DFT results

| formula | space group | theory | result |
|---|---|---|---|
| ordered Ta0.5Nb0.5C | R-3m | r2SCAN+rVV10 | adhesion energy per unit area on Ni(111) calculated with r2SCAN+rVV10 3.32 J/m2; γ_int with Ni(111) (r²SCAN+rVV10) 1.13 J/m2; ratio of work of adhesion to work of cohesion for the interface with Ni(111) (DFT, r2SCAN+rVV10) 0.67 |
| NbO (niobium monoxide) | Pm-3m | r2SCAN+rVV10 | adhesion energy per unit area on Ni(111) calculated with r2SCAN+rVV10 4.47 J/m2; ratio of work of adhesion to work of cohesion for the interface with Ni(111) (DFT, r2SCAN+rVV10) 0.90 |
| La2O | P4/mmm | r2SCAN+rVV10 | adhesion energy per unit area on Ni(111) calculated with r2SCAN+rVV10 3.65 J/m2; ratio of work of adhesion to work of cohesion for the interface with Ni(111) (DFT, r2SCAN+rVV10) 0.74 |